DFT results

The reaction [C4H3S]* + Mo(CO)6 → [C4H3S]Mo(CO)5* + CO at a full inhibitor layer of thiophene (bound by thiophene → C4H3S* + ½ H2; 3.9 per nm²) on pristine (100) surface of TiN (1.78 nm² cell) was studied in optB88-vdW//r2SCAN+rVV10 (remark: not checked against measurements; other bonds change too), where its reaction energy from the separated reactants to the adsorbed products equals 0.55 eV and its reaction energy including product desorption, relative to the separated reactants equals 0.42 eV.